Simulation summary

We ran PBEsol+SOC on a neutral Al vacancy (site 2 of 2) in LiAgAl2Se4 (I-4) (32-atom cell) (remark: doubtful: the moment doesn't fit the electron count, so bands are partly filled on this k-mesh) and found that its total magnetic moment per cell is 0.884 Bohr magnetons, its largest on-site spin moment is 0.073 Bohr magnetons and its largest single-atom μ_orb (magnitude) is 0.006 Bohr magnetons.
When intermetallic VNi5 (C2/m, No. 12) is calculated with N12, the density of electronic states g(E) within roughly 0.2 eV on either side of the Fermi level is 1.002 states/eV per atom.
We ran r2SCAN+rVV10 on neutral tellurium on the arsenic site (TeAs) in AsCrTe (P2_13, No. 198) (24 atoms per supercell, pure elements as reference) (remark: doubtful: it includes the strain energy of another functional's geometry) and found that its formation energy is 0.4 eV.
When neutral hydrogen in an interstitial position (H_i) in intermetallic Zr5Pb3 (P6_3/mcm, No. 193) (32 atoms/cell) is calculated with r2SCAN, the density of electronic states g(E) within roughly 0.4 eV on either side of the Fermi level is 0.690 states/eV per atom.
When intermetallic LiTaCoAl (F-43m, No. 216) is calculated with PET-OMat-S+D3(BJ) (machine-learned potential), the bulk modulus K is 163 GPa.
We ran r2SCAN on a neutral silicon vacancy (VSi) (site 2 of 4) in C3Si2Ti (Cm, No. 8) (48 atoms per supercell, pure elements as reference) and found that its formation energy is 5.6 eV.
When hafnium substituting for titanium (HfTi) (4-fold site) in BaTi4O6 (barium titanium oxide) (P4/mmm, No. 123) (1 in every 12 substituted) is calculated with HSE06, the density of electronic states g(E) within roughly 0.4 eV on either side of the Fermi level is 0.223 states/eV per atom.
We ran HSE06 on the (010) surface of YS2 (C2/m) (6.4 Å film) and found that its calculated Eg is 2.5 eV.
When an intermetallic LaSc2In3(101) slab (P4/mmm, No. 123) (10.3 Å thin film) is calculated with LDA, the density of electronic states g(E) within roughly 0.2 eV on either side of the Fermi level is 0.970 states/eV per atom.
We ran r2SCAN on a (010) slab of SrAgBiSe3 (strontium silver bismuth selenide) (P2_1/m, No. 11) (6.3 Å thin film) and found that its E_surf is 0.6 J m-2.
When arsenic substituting for lead (AsPb) in intermetallic PtPb2 (I4/mcm, No. 140) (1 in every 16 substituted) is calculated with r2SCAN, the density of electronic states g(E) within roughly 0.4 eV on either side of the Fermi level is 0.468 states/eV per atom.
We ran optB86b-vdW on intermetallic Ta6OsRu (P4/mmm, No. 123) and found that its volume is 17 Å3/atom.
When intermetallic Cr12FeRu2 (I4/m, No. 87) is calculated with r2SCAN (remark: doubtful), the ΔEf is 0.3 eV atom⁻¹.
When Ga3Al2P4Sb (R3m) is calculated with MACE-MPA-0 (machine-learned potential), the bulk modulus K is 76 GPa.
We ran r2SCAN on intermetallic YIrBi (P31m, No. 157) and found that its length of lattice vector a is 7.613 angstrom and its lattice constant c is 4.016 angstrom.
We ran r2SCAN on the (11-20) surface of KRhTe2 (R3m) (8.2 Å film) and found that its calculated Eg^dir is 0.537 eV.